1. NiCr3(PO4)4 in Pm: r2SCAN+U and HSE06 (remark: signs depend on the cell's orientation) piezoelectric constant e11 0.02 C m⁻², piezoelectric constant e12 0.05 C m⁻², piezoelectric constant e13 0.01 C m⁻², piezoelectric constant e15 0.05 C m⁻², piezoelectric constant e24 -0.17 C m⁻², piezoelectric constant e26 0.20 C m⁻²